DFT results

Crystal	Symmetry	Case	Theory	Remark	Theoretical band gap Eg [eV]	expt.
AgW4	I4/m, No. 87	-	WC	-	0.0	-
AgMg3Si2Y3	P-62m, No. 189	-	HSEsol	-	0.0	-
Al3CoGa2Nb3	P-62m, No. 189	-	PBEsol+SOC	-	0.0	-
Cs2NaCdF6	Fm-3m	at 4 GPa	optPBE-vdW	doubtful: a missing or small moment may come from starting with too little spin, or none	0.0	-
galena (PbS)	Fm-3m	-	HSE06	-	0.7	band gap 0.42 eV (300 K)
As4BaGe4Sr	P2/m, No. 10	on the lattice of BaSrGe4P4	HSE06	-	0.0	-
MgTiTeO6	P312	-	HSEsol	-	4.2	-
B4Ta3	Immm, No. 71	-	HSE06	-	0.0	-